DFT results

formula, space group, system, theory, remark, result
Gd2Ni8PbGe, "Immm, No. 71", -, PET-OMat-S (machine-learned potential), without LO-TO splitting, highest zone-center phonon frequency 301 cm-1
ordered MnSe0.5Te0.5, "Pmmn, No. 59", (001) plane strained biaxially by +3%, DFT (PBEsol), not the ground state, net magnetic moment 2.16 μB/atom
SrCaAl2O5, "Cm, No. 8", -, WC, -, theoretical smallest direct gap 3.246 eV
In2CaF4, I4/mmm, -, DFT (LDA), -, theoretical band gap 0.71 eV